Task: estimate the hybrid DFT (HSE06) result for Ti on Si's site in diamond cubic Si (space group Fd-3m) (charge -1, spin 1/2, about D2d symmetry, nucleus: Si with 4 Si at 2.35 to 2.36 Å, 5.95 Å from the atom with the most spin, mean of 4 alike) (remark: sensitive to the k-mesh).
Answer: local spin population from Voronoi analysis -0.002 electrons and integrated p spin density inside the atomic PAW sphere -0.001 electrons